Computed values

Compound	Space group	Method	Result
hexagonal Rb3Ta3O6(BO3)2	P-62m, no. 189	r2SCAN + SOC	SOC-induced valence-band spin splitting 0.00 meV; SOC-induced conduction-band spin splitting 0.00 meV
monoclinic yttrium molybdenum nitride YMoN3	P21/m, no. 11	r²SCAN	⟨q_Bader⟩(Y) 2.13 e; ⟨q_Bader⟩(Mo) 2.31 e; ⟨q_Bader⟩(N) -1.48 e
La3InSb	Fmmm	r2SCAN+rVV10	⟨q_Bader⟩(La) 1.06 e; ⟨q_Bader⟩(In) -1.54 e; ⟨q_Bader⟩(Sb) -1.64 e
monoclinic Rb2NaBO3	C2, no. 5	r2SCAN shifted to the HSE06 gap	principal index of refraction at λ = 589 nm with vibration direction 41° from c 1.58; refractive index nb at 589 nm 1.61; refractive index at 589 nm for light polarized at 30° to a 1.62